| Compound | Space group | Theory | Minimum optical phonon frequency ω_min at the Γ point (imaginary modes negative) [cm^-1] |
|---|---|---|---|
| HfSiC2 | P6_3mc | SevenNet-0 (machine-learned potential) | 53.33 |
| Pb2ZrSnO6 (lead zirconium tin oxide) | Pmm2 | SevenNet-0 (machine-learned potential) | -57.08 |
| Zr3GeO8 | P-4m2 | MACE-MPA-0+D3(BJ) (machine-learned potential) | -151.6 |
| Ag9InSn2 | P-6m2 | PET-OMat-S (machine-learned potential) | 10.26 |